Computed values

Compound, Theory, Work per unit area to separate the interface into two free surfaces [J m-2], Smallest cross-interface atomic separation [Å], Interfacial dipole shift [eV]
cubic GaAs(110) with a zircon-type CaCrO₄(101) overlayer, r2SCAN+rVV10, 0.595, 1.98, 1.19